crystal	symmetry	method	remark	heat of formation [eV atom⁻¹]
chalcopyrite Ga2AsSb	-	MACE-MPA-0 (machine-learned potential)	-	-0.24
In3Sc2Os	P4/mmm	GGA-PBEsol	-	-0.30
Cu5InTe	P4/mmm	r²SCAN	-	0.07
YLaIrZn	F-43m	GGA-PBEsol	-	-0.47
BeZnTe2	I-42d	PET-MAD-S 1.6 (machine-learned potential)	-	-0.54
In2SiGeO7	P21	r²SCAN	-	-2.16
PtAu2Al	I-4m2	r²SCAN	-	-0.36
PdTe2Se3	Pm	GGA-PBEsol	-	-0.19
BaPtZnAl2	I4mm	SevenNet-l3i5 (machine-learned potential)	-	-0.65
In2Ga2AsSb3	P-4m2	MS1	-	-0.15
Heusler MnCo2Sb	Fm-3m	r²SCAN	-	-0.19
Hf3Pd3Cu2AuIn3	Imm2	r2SCAN+SOC	-	-0.52
ZrTi2Pd	P4/mmm	MS-B86bl	-	-0.32
MgPt2Si	I4/mmm	AM05+SOC	doubtful: it includes the strain energy of another functional's geometry	-0.58
SrPdCu4	P-6m2	optB88-vdW	doubtful: it includes the strain energy of another functional's geometry	-0.26
WPtAl	P4/nmm	GGA-PBEsol	-	-0.34